First-principles data

At the HSE06 level, Mg2HgSe3 in Cc shows a calculated band gap Eg of 2.2 eV.
At the MS0 level, an In-on-Si substitution (In_Si) in SiS2 in P21/c (25% In substitution) shows a net spin magnetization integrated over the cell of 1 μ_B and a maximum local spin moment of 0.348 μ_B.
According to HSE06, a neutral Ta vacancy (6-fold site) in Ba2Ta5O9 in P4/mmm (32-atom cell) has a density of states N(E) averaged over approximately EF ± 0.4 eV of 0.096 states/eV per atom.
At the r2SCAN level, an Au-on-Ir substitution (Au_Ir) (4-fold site) in Mg2Ir5GaB2 in P4/mbm (1 in every 20 substituted) shows a unit-cell edge length a of 9.410 Å, a lattice parameter c of 2.943 Å, an average of the 4 shortest interatomic distances from the doping site of 2.341 Å and a change in average atomic volume of 0.806 %.
At the PBEsol level, a (110)-oriented surface of Mg3BN3 in P4/mmm (film thickness 10.9 Å) shows an ionization energy of 3.7 eV.
At the HSEsol level, a (101)-oriented surface of YSeF in P4/nmm (film thickness 10.1 Å) shows an ionization energy of 4.9 eV.
According to r2SCAN, a Ni-on-vanadium substitution (Ni_V) in palmierite-type Sr3V2O8 (1 in every 4 substituted) (remark: doubtful) has a net spin magnetization integrated over the cell of 5 μ_B and a maximum local spin moment of 2.182 μ_B.
At the HISS+SOC level, Bi2STeI2 in Pm shows a calculated direct band gap of 1.237 eV and a hole effective mass (harmonic mean over directions) of 1.308 m_e.
According to r2SCAN, a (10-10)-oriented surface of Ca2PbBr6 in P-31m (film thickness 18.9 Å) has a surface energy per unit area of 0.4 J m⁻².
According to r2SCAN, a Ba-on-Sr substitution (Ba_Sr) in Sr2CuO3 in Immm (1 in every 10 substituted) has a unit-cell edge length a of 3.542 Å, a unit cell dimension b of 3.948 Å, a lattice parameter c of 12.64 Å, an average of the 7 shortest interatomic distances from the doping site of 2.685 Å and a change in average atomic volume of 1.812 %.
At the PBEsol level, an O-on-N substitution (O_N) (next to 2 Ta, 3 Ti and 1 Zr) in ZrTi2TaN4 in P2/m (1 in every 16 substituted) shows an energy of substitution of -1.4 eV.
At the PBEsol level, a neutral Te interstitial in Zn3Se2Te in P3m1 (48-atom cell, from the pure elements) shows a formation energy of 3.1 eV.
At the r2SCAN+SOC level, the neutral Se vacancy (V_Se) (next to 4 Zn) in HgZn3S3Se in R3m (48-atom supercell, referenced to the pure elements) (remark: doubtful: it includes the strain energy of another functional's geometry) shows a formation energy of 4.1 eV.
At the SCAN+rVV10 level, a 2D form of SiTe in Cmc21 (3 layers thick) shows an energy of cleavage of 0.3 J m⁻².
At the rMS-RPBEl level, a neutral In interstitial in Zr6RuIn in R-3 (32-atom cell, from the pure elements) (remark: doubtful: it includes the strain energy of another functional's geometry) shows a formation energy of 1.2 eV.
According to r2SCAN+rVV10, Sb substituting for Nb in Nb2AlC MAX phase in P63/mmc (1 in 16) has an energy of substitution of 4.9 eV.
According to HSE06, Ti2VPt in Ama2 has a density of states N(E) averaged over approximately EF ± 0.4 eV of 0.589 states/eV per atom, a VRH shear modulus G of 91.71 GPa, a Hill Young's modulus EH of 238.2 GPa, a highest phonon frequency at q = 0 for the cell used in the calculation of 342.5 1/cm, a ΔE_mix vs. Pm-3n Ti3Pt and Pm-3n V3Pt of -25.36 meV atom⁻¹ and an isotropic Poisson ratio (VRH) of 0.298.
At the MVS level, a Fe-on-Hf substitution (Fe_Hf) in tetragonal HfO2 (25% Fe substitution) shows a net spin magnetization integrated over the cell of 3.999 μ_B and a maximum local spin moment of 3.476 μ_B.
At the PET-OMat-S (machine-learned potential) level, Ag3Al5 in Cm shows a volume of 17 Å³ per atom.
According to r2SCAN, Sr4RuMnO8 in Cmmm (remark: not the ground state) has a unit-cell edge length a of 5.517 Å, a unit cell dimension b of 12.39 Å and a lattice parameter c of 5.517 Å.
At the PET-OMat-S (machine-learned potential) level, BeCdSe2 in I-42d shows a C44 of 38.28 GPa, an isotropic Poisson ratio (VRH) of 0.281, a longitudinal acoustic velocity (polycrystalline average) of 4.357 km s⁻¹, a polycrystalline transverse sound velocity of 2.407 km s⁻¹ and an elastic-constant Debye temperature TD of 282.1 K.
According to PBEsol, HfZr3O in Pm-3m has a bulk modulus K of 141 GPa.
At the optB86b-vdW level, TiW2Mn in F-43m (remark: doubtful: it includes the strain energy of another functional's geometry) shows a formation energy per atom of -0.1 eV atom⁻¹.
At the HSE06 level, a (100)-oriented surface of BaCoO3 in Cmcm (film thickness 8.5 Å) shows a maximum local spin moment of 2.199 μ_B.